First-principles data

Task: estimate the HSE result for an Y–H defect pair (Y_Hf–H_i) in baddeleyite-type hafnium oxide (total spin moment of 0 μB in the 0 charge state and 1 μB in the -1 charge state) (remark: one charge is never the lowest (negative U)).
Answer: transition level above valence band (0/-1) 5.59 eV and transition level below conduction band (0/-1) 0.13 eV